Computed values

- GaAgSeS (I212121): WC (remark: doubtful: it includes the strain energy of another functional's geometry) excess enthalpy over a mechanical mixture of I-42d AgGaS2 and I-42d AgGaSe2 4.345 meV/atom